First-principles data

Crystal  Symmetry  Case  Theory  Remark  Result
H2S adsorbed on GaN(0001) with NH2 on 3/4 of the top Ga atoms and NH3 on the remaining 1/4  -  non-dissociative adsorption, θ = 0.95 nm⁻²  r2SCAN+rVV10  the slab has an unscreened polarization field  surface preparation energy (distortion to the adsorption geometry) 0.02 eV; E_def(adsorbate) 0.00 eV; adsorbate-slab interaction energy, excluding deformation energies -0.28 eV; dispersion component of the adsorption energy from the nonlocal correlation functional -0.11 eV; ΔE_ZPE on adsorption 0.05 eV; highest-frequency harmonic mode of the adsorbate 2681 1/cm
aqueous-phase scission of the silicon–germanium bond in Si(GeH3)3-GeH3 (a molecular model for SiGe) by the F⁻ ion  -  3 additional explicit water molecules, 1 M etchant, associative mechanism  PBE0-D3(BJ)/SMD//B3LYP-D4  this method missed its lab check  G(reactant complex) − G(separated reactants) at 25 °C 30.5 kJ/mol; activation free energy from the separated reactants to the first transition state (Si–F bond formation) at 25 °C 78.0 kJ/mol; relative free energy ΔG of the adduct IM1 at 25 °C (separated reactants taken as zero) 67.6 kJ/mol; Gibbs energy of the 2nd intermediate with respect to the infinitely separated reactants at 25 °C (bond ruptured, new group attached to the centre) 94.1 kJ/mol; TS3 free energy relative to the reactants at infinite separation (Si-O bond-forming step with H transfer, T = 25 °C) 119.5 kJ/mol; Gibbs energy ΔG of the post-reactive complex relative to the reactants at infinite separation (25 °C) 30.3 kJ/mol
a-InGaZnO4  -  O atom (bonded to 2 In, 1 Ga and 1 Zn; 2.46 Å from the defect) at an O vacancy holding one H (charge -1; as H on metal; the missing O was bonded to 3 In and 1 Ga; nearest metals Ga at 2.0 Å, Ga at 2.2 Å, In at 2.3 Å, In at 2.3 Å and In at 2.9 Å)  LAK on r2SCAN geometries  such values missed their lab check; a learned potential made the glass; metals trap two of the electrons, and in HSE06 such forms are almost never as stable as charge +1; includes a lasting rearrangement of the glass  electric quadrupole coupling constant C_Q of the O-17 nucleus -2.50 MHz
bare W(110)  -  ethanol adsorbed, 1.13 nm² cell  r2SCAN+rVV10  -  molecular adsorption energy (negative if bound) -1.14 eV
bixbyite yttria  -  Pd_i  DD-RSH-CAM  a lower state may be missing; less sure for a partly filled d or f shell; the carriers may be the host's own; a charge may not be stable; the host's gap may be too wide; this method missed its lab check  (2−/3−) charge transition level above the VBM 6.66 eV; (2−/3−) charge transition level below the CBM 0.42 eV
gaseous Ta(NtBu)F2⁺  -  singlet, cation of: (tert-butylimido)difluorotantalum  ωB97X-D3(BJ)  -  R_Ta–N 1.716 Å; Ta–F interatomic distance (central atom to ligand) 1.844 Å; F–Ta–F valence angle 110 deg; θ_min(F–Ta–N) 105 deg; max. bond angle F-Ta-N 106 deg
gaseous ZnMe(NiPr2)  -  name: (diisopropylamido)(methyl)zinc  r2SCAN-D4//ωB97X-D3(BJ)  not checked against measurements; the ion is at best metastable  AEA -0.32 eV; vertical detachment energy of the anion 0.69 eV
the gas-phase ion-pair formation e⁻ + CH2tBu → Me2C=CH2⁺ + CH3⁻ + e⁻  -  parent molecule: neopentyl radical  CCSD(T)//ωB97X-D3(BJ)  not checked against measurements  0 K thermochemical limit for the reaction 9.97 eV
ligand substitution [Zr(OH)2(H2O)6]²⁺ + C2H5NO2 ⇄ [Zr(C2H5NO2)(OH)2(H2O)4]²⁺ + 2 H2O in aqueous medium  -  ligand, in any protonation state: glycinate  PBE0-D3(BJ)/SMD//B3LYP-D4 with no outer waters  not checked against measurements, and ωB97M-V/SMD's mean absolute error on binding constants is 8.1 log units  common logarithm of the reaction equilibrium constant at 25 °C 6.7
O vacancy with 2 N in place of 2 O beside it near the interface of amorphous Al2O3 on amorphous In3GaZn2O8  -  a-Al2O3 side of interface 1, d = 0.4 Å  HSE06  one site in one model; the glass itself may hold the carrier; a broken-symmetry spin state; this method missed its lab check  defect level (+2/+1) above E_V of a-In3GaZn2O8 0.92 eV
an O vacancy with added 2 H near the interface of amorphous Al2O3 on amorphous InGaZn4O7  -  0.1 Å into the amorphous Al2O3 from interface 1  HISS  one site in one model; a nearby site is lower; a lower state of another sort isn't counted; a lower structure may be missing; the passivant doesn't stay bonded at the defect; not checked against measurements  reaction energy of passivation with H2 as the atomic reservoir, E_F at midgap of amorphous InGaZn4O7 (negative if exothermic) -2.15 eV
Ca2MgPt2  Immm  r2SCAN-relaxed structure, a < b < c  PBEsol + Boltzmann transport with a constant relaxation time  the same calculation in r2SCAN missed its lab check on Hall coefficients for a constant mean free path; a component's sign depends on the scattering that is assumed  ordinary Hall coefficient for B ∥ a and ω_cτ ≪ 1 at 295 K (R_H < 0 for electrons) 0.011 ×10⁻¹⁰ m³/C; ordinary Hall coefficient R_0 at 295 K in a weak field parallel to b (negative for electron-like carriers) -1.16 ×10⁻¹⁰ m³/C; initial slope dρ_H/dB of the ordinary Hall resistivity at 295 K for B ∥ c (negative if electron-like) 0.298 ×10⁻¹⁰ m³/C; directionally averaged low-field Hall coefficient R_0 at T = 295 K -0.283 ×10⁻¹⁰ m³/C